Calculated properties

C₄F₆ [R3̄m], P = 3 GPa by HSE06+D3 -> calculated bandgap 7.51 eV
BFMg₂O₃ [R3̄c] by PBEsol -> calculated bandgap 4.53 eV
TiCoCu [I4mm] by LDA (VWN) -> calculated bandgap 0.00 eV
Ti2ZrRuN4 [P-6m2], at 6 GPa by r2SCAN -> calculated bandgap 0.00 eV
LuNiGa5 [P4/mmm], +1.5% biaxial strain in the (001) plane by r2SCAN+SOC -> calculated bandgap 0.00 eV
CaCuO2 [Cmmm], +3% biaxial strain in the (010) plane by HISS (remark: doubtful) -> calculated bandgap 0.22 eV; vs experiment: unstrained CaCuO2 (P4/mmm): band gap = 1.5 eV
LaNd₂OSn [P4/mmm] by HISS -> calculated bandgap 0.00 eV
FeI3 [P63/mcm], on the lattice of RuI3 by r2SCAN+rVV10 -> calculated bandgap 0.00 eV
AlCaSSb [R3m] by SCAN -> calculated bandgap 1.65 eV
BiTi [P6₃/mmc], relaxed from P63/mmc by PBEsol -> calculated bandgap 0.00 eV
In₂O [R3̄m] by rev-vdW-DF2 (remark: doubtful: it relaxed to a cell whose proportions differ from the given one's by over 8%) -> calculated bandgap 0.00 eV
Al₃GaIn₃P₇ [R3m], under biaxial strain of +2% in the (0001) plane by HSE06 -> calculated bandgap 1.84 eV
BHf₄P₃ [Pm3̄m], P = 4.5 GPa by HSE06 -> calculated bandgap 0.00 eV
B₆Ta₂W [R3̄m], uniaxial [112̄0] strain of +2% by HSE06 -> calculated bandgap 0.00 eV
Sr2CaMgCu4As4 [C2/m], on the lattice of Sr2CaMgCu4P4 by HSE06 -> calculated bandgap 0.00 eV
B₆V₅ [Cmmm], (001) biaxial strain, ε∥ = +2.4%, ε⊥ = 0 by r2SCAN -> calculated bandgap 0.00 eV
Co₄NbTi [P4₁22] by optPBE-vdW -> calculated bandgap 0.00 eV
AgBi2S3Cl [P21/m], +2% biaxial strain in the (001) plane, other dimensions held by rSCAN -> calculated bandgap 0.85 eV
stannite CdCu₂SnTe₄, under biaxial strain of +1.2% in the (110) plane by B3PW91 -> calculated bandgap 0.82 eV
InSe₂ [P1] by PBEsol (remark: doubtful: this method may have relaxed the cell to another structure than the given one) -> calculated bandgap 0.48 eV
AlAs₄Ga₆Sb₃ [Imm2] by HSE06 -> calculated bandgap 0.88 eV
MgZnPb4Sn2Se4S4 [Pm], at 4 GPa by HSE06 -> calculated bandgap 0.29 eV
Co₂CuTi₃ [P4/mmm] by PBEsol -> calculated bandgap 0.00 eV
bcc Fe [Im-3m] by SCAN -> calculated bandgap 0.00 eV; vs experiment: band gap = 0 eV (a metal, no gap)
As₂O₆Te [Cmce] by PBEsol -> calculated bandgap 0.82 eV
S₂TlYb [P6₃/mmc] by LDA -> calculated bandgap 0.00 eV
BiGeLiSe₃ [P3m1], P3m1 ordered phase, 33% dissimilar pairs by MS1 -> calculated bandgap 1.12 eV
SnSi5CGe5 [P3m1] by GFN1-xTB (tight binding) -> calculated bandgap 0.00 eV
GeNdSi [Cmcm] by v2-sregTM -> calculated bandgap 0.00 eV
C10H10Cl4N2Pt [C2/m], at 1.5 GPa by r2SCAN+D3(BJ) -> calculated bandgap 1.07 eV
Al₂CoCu₆Ru₃ [Cm], uniaxial [010] strain of +3% by HSE06 -> calculated bandgap 0.00 eV
MgPtRhSc [P4/nmm] by HSE06 -> calculated bandgap 0.00 eV